First-principles data

Crystal	System	Functional	Remark	C_Q (e²qQ/h) of ⁶⁷Zn [MHz]
amorphous InGaZnO4 quenched at 270 K/ps	Zn atom (bonded to 4 O at 1.93 to 2.10 Å), defect-free, quenched sample 4	LAK on r2SCAN geometries	such values missed their lab check; a learned potential made the glass	26.4